1. CoFe, (110) surface slab, ≈8-Å-thick layer: PBE average DOS within approximately ±0.2 eV of the Fermi level 0.662 states/eV per atom, spin polarization around the Fermi energy -53.54 %, highest spin magnetic moment among all atomic sites 2.848 μB
2. Na₂HgO₂, (110) surface slab, thickness of about 7 Å, with substitution of the outermost Hg by Cu: PBE+D3(BJ) ionization potential 4.34 eV
3. (11-20)-oriented Ga₃PAsSb surface (P3m1, No. 156), slab thickness = 4.1 Å: PBEsol CBM depth below vacuum 3.77 eV
4. PbSb₄Te₇ (P-3m1, No. 164), neutral antisite Sb on the Te sublattice (site 1 of 4), 36-atom simulation cell: rVV10 mean outward relaxation of the nearest neighbours around the defect -0.111 Å, maximum host-atom displacement 0.115 Å